Computed values

Crystal  Symmetry  Case  Functional  Mean NN distance [Å]  Slab thickness between the outermost nuclei [Å]  Minimum distance between any two atoms [Å]
Ca2Pd2Bi  C2/c  (010) face, film thickness 8.5 Å  r²SCAN  2.772  6.853  2.644